DFT results

r2SCAN run on monoclinic La₃Ni₂Ga₄ [C2/m] finished: La 5d orbital occupancy per atom = 2.2, mean energy of the filled lanthanum 5d states measured from the Fermi level = -2.24 eV, La 4f orbital occupancy per atom = 0.2, mean energy of the filled lanthanum 4f states measured from the Fermi level = -1.23 eV, Ni 3d orbital occupancy per atom = 8.9, mean energy of the filled nickel 3d states measured from the Fermi level = -1.56 eV
r2SCAN+rVV10 run on monoclinic Cs₂GaBSe₄ [C2] finished: volume per atom = 31 Å3/atom
r2SCAN+U run on KSrCrF6 [P-31c] finished: ⟨q_Bader⟩(K) = 0.91 e, ⟨q_Bader⟩(Sr) = 1.74 e, ⟨q_Bader⟩(Cr) = 2.05 e, ⟨q_Bader⟩(F) = -0.78 e
r2SCAN run on tetragonal MgZn₈ [I4/mmm] finished: dNN(Zn–Zn) = 2.67 Å, dNN(Mg–Zn) = 2.80 Å
r2SCAN run on hexagonal ScIr₂ [P6₃/mmc] finished: Bader volume averaged over Sc sites = 10.6 Å³, Bader volume averaged over Ir sites = 19.5 Å³
r2SCAN run on orthorhombic Ta₃MoCo₂ [Fmm2] finished: dNN(Co–Co) = 2.45 Å, dNN(Ta–Co) = 2.56 Å, dNN(Mo–Co) = 2.60 Å
r2SCAN run on orthorhombic ScNiRhCu [Pmmm] finished: Cu 3d orbital occupancy per atom = 9.7, mean energy of the filled copper 3d states measured from the Fermi level = -2.84 eV
r2SCAN run on hexagonal BaZn₃F₉ [P6/mmm] finished: dNN(Zn–F) = 1.93 Å, dNN(Ba–F) = 3.09 Å
r2SCAN run on trigonal LaPtAlO₆ [P312] finished: SOC-corrected cohesive energy = 5.42 eV/atom
r2SCAN+rVV10 run on triclinic C₉H₁₀CuN₆O [P1̄] finished: N 2p orbital occupancy per atom = 3.3, nitrogen 2p band centre (filled states only, valence band top at zero) = -4.90 eV, H 1s orbital occupancy per atom = 0.6, hydrogen 1s band centre (filled states only, valence band top at zero) = -5.84 eV
r2SCAN run on Zr2PtAuAl2 [P-6m2] finished: ⟨q_Bader⟩(Zr) = 1.56 e, ⟨q_Bader⟩(Pt) = -3.19 e, ⟨q_Bader⟩(Au) = -2.77 e, ⟨q_Bader⟩(Al) = 1.42 e
r2SCAN run on orthorhombic TbIrGe₂ [Immm] finished: R(450 nm) = 44 %, R(550 nm) = 43 %, R(633 nm) = 42 %, R(650 nm) = 42 %
r2SCAN+rVV10 run on monoclinic MnZrTe₃ [P2₁/m] finished: calculated min. direct gap = 0.26 eV, calculated band gap with SOC = 0.09 eV
r2SCAN+U+rVV10 run on tetragonal Rb₂CrI₄ [I4/mmm] finished: volume per atom = 41 Å3/atom
r2SCAN run on tetragonal ScMnCu₄Al₂ [P4/mmm] finished: imaginary part of the interband dielectric function at 3 eV = 11, imaginary part of the interband dielectric function at 5 eV = 8.9
r2SCAN run on RuAsSe [P21] finished: dNN(Ru–As) = 2.39 Å, dNN(Ru–Se) = 2.42 Å
r2SCAN+rVV10 run on monoclinic C₁₄H₁₂O₂Se [C2/c] finished: shear elastic modulus = 5.0 GPa, Young modulus = 13.3 GPa, Poisson ratio = 0.34, density = 1.72 g cm⁻³, incompressibility K = 13.4 GPa, universal anisotropic index = 2.6
r2SCAN run on orthorhombic ScPtZn₂ [Pmmn] finished: unscreened free-carrier plasma energy ħω_p = 4.40 eV, smallest principal Drude plasma energy ħω_p = 3.84 eV, position of the lowest plasmon resonance = 14.31 eV, αs (opaque sample) = 46 %, T_vis of a 10 nm film = 21 %, width of the hyperbolic frequency range = 0.01 eV
r2SCAN run on C15 PrOs₂ finished: Vzz at the Pr nucleus = 0.00 ×10²¹ V/m²
r2SCAN run on hexagonal EuNi₅ [P6/mmm] finished: real part of the relative permittivity at 633 nm = -6.8, dielectric loss factor ε″ at 633 nm wavelength = 23
r2SCAN run on orthorhombic Nb₂Pd₈As [Immm] finished: unscreened free-carrier plasma energy ħω_p = 3.08 eV, smallest principal Drude plasma energy ħω_p = 1.91 eV, position of the lowest plasmon resonance = 9.72 eV, αs (opaque sample) = 43 %, T_vis of a 10 nm film = 14 %, width of the hyperbolic frequency range = 0.00 eV
r2SCAN run on orthorhombic Ba₂Ag₃Au [Fmmm] finished: shear elastic modulus = 16.9 GPa, Young modulus = 44.4 GPa, Poisson ratio = 0.32, density = 7.50 g cm⁻³, incompressibility K = 37.6 GPa, universal anisotropic index = 0.36
r2SCAN run on Ca7Ag2Au2 [Imm2] finished: N(EF) including spin-orbit coupling = 0.67 per eV per atom
r2SCAN run on tetragonal Ag₄TeO₅ [I4/m] finished: elastic constant C11 = 116 GPa, elastic constant C12 = 58.6 GPa, elastic constant C13 = 76.5 GPa, elastic constant C33 = 231 GPa, elastic constant C44 = 29.0 GPa, elastic constant C66 = 31.9 GPa